Calculated properties

Compound; Space group; System; Method; Calculated energy gap [eV]
GaPdY2(110) surface; Fm-3m, No. 225; 12.4 Å film; optB88-vdW; 0.00
AlCo2Si(110) surface; P4/mmm, No. 123; 7.6 Å film; hybrid DFT (HSE06); 0.00